We ran HISS on O-vacancy defect near the interface of an amorphous Al2O3 film on amorphous InGaZnO4 (a-Al2O3 side, 0.4 Å from interface 2, local coordination 2 Al + 2 In) (remark: one site in one model; a metastable level in HSE06; the same calculation in HSE06 missed its lab check) and found that its (+1/0) charge transition level above the VBM of amorphous InGaZnO4 is 3.08 eV.
When oxygen-vacancy–nitrogen complex near the amorphous SiO2/amorphous InGaZnO4 interface (model no. 2) (2.3 Å into the a-InGaZnO4 from interface 1) is calculated with TASK (remark: one site in one model; a metastable level in HSE06; includes a wider rearrangement of the stack; the same calculation in HSE06 missed its lab check), the (+1/0) charge transition level above the VBM of amorphous InGaZnO4 is 1.27 eV.
We ran r2SCAN on O vacancy with added F near the amorphous HfO2/amorphous InGaZnO4 interface (1.0 Å into the a-InGaZnO4 from interface 1) (remark: one site in one model; one charge is only metastable; the glass itself may hold the carrier; includes a wider rearrangement of the stack; the same calculation in HSE06 missed its lab check) and found that its (0/-1) charge transition level above the VBM of amorphous InGaZnO4 is 1.86 eV.